First-principles data

Crystal  Symmetry  Case  Theory  Voronoi atomic spin population ρ [electrons]  d-orbital spin population in the atom's PAW sphere [electrons]
ordered Hf0.5Zr0.5O2  Pc  (V_O + Ta_Hf) complex, polar orthorhombic phase, Hf and Zr in alternate (001) planes, charge 0, spin 1/2, on the O site with 2 Hf and 2 Zr at a mean 2.19 Å, about C1 symmetry, nucleus: Hf with 7 O at 2.04 to 2.25 Å, 3.51 Å from the atom with the most spin  HSE06  0.003  0.002